DFT results

Au<sub>4</sub>Nb in I4/m by PET-OMat-S (machine-learned potential) -> lowest zone-center optical phonon frequency (negative if imaginary) 69.23 1/cm
AgNi<sub>3</sub> in Pmm2 by PBEsol -> lowest zone-center optical phonon frequency (negative if imaginary) 105.7 1/cm